With MACE-MPA-0 (machine-learned potential), we obtain for W2Cr (No. 164) an elastic constant C11 of 274.1 GPa, an elastic constant C12 of 262.7 GPa, an elastic constant C13 of 200.2 GPa, an elastic constant C33 of 363.3 GPa and an elastic constant C44 of -22.63 GPa.
With PBE, we obtain for TiGe (F-43m) (remark: doubtful: the cell is unstable against strain in DFT) an elastic constant C11 of 52.54 GPa, an elastic constant C12 of 65.07 GPa and an elastic constant C44 of -10.42 GPa.
With PET-OMat-S (machine-learned potential), we obtain for Fe5Co2PdNi2 (P4/mmm) an elastic constant C11 of 148.1 GPa, an elastic constant C12 of 185.1 GPa, an elastic constant C13 of 141.1 GPa, an elastic constant C33 of 228.0 GPa and an elastic constant C44 of 93.24 GPa.
Calculations on Na2PtZn (No. 123) with SevenNet-l3i5 (machine-learned potential) yield an elastic constant C11 of 37.20 GPa, an elastic constant C12 of 47.95 GPa, an elastic constant C13 of 25.35 GPa, an elastic constant C33 of 134.4 GPa and an elastic constant C44 of 12.16 GPa.
With PBEsol, we obtain for HgO (F-43m) (remark: doubtful: the cell is unstable against strain in DFT) an elastic constant C11 of 95.41 GPa, an elastic constant C12 of 95.69 GPa and an elastic constant C44 of -8.49 GPa.
With PET-OMAD-S (machine-learned potential), we obtain for CdPbSeTe (No. 160) an elastic constant C11 of 41.19 GPa, an elastic constant C12 of 25.62 GPa, an elastic constant C13 of 20.56 GPa, an elastic constant C33 of 48.75 GPa and an elastic constant C44 of -15.59 GPa.
With GFN1-xTB (tight binding), we obtain for niobium (No. 225) (remark: doubtful: the cell is unstable against strain in DFT) an elastic constant C11 of 35.38 GPa, an elastic constant C12 of 109.1 GPa and an elastic constant C44 of -25.46 GPa.
With MACE-MPA-0 (machine-learned potential), we obtain for SrClI (No. 216) (remark: doubtful: the cell is unstable against strain in DFT) an elastic constant C11 of 54.99 GPa, an elastic constant C12 of 13.48 GPa and an elastic constant C44 of -11.69 GPa.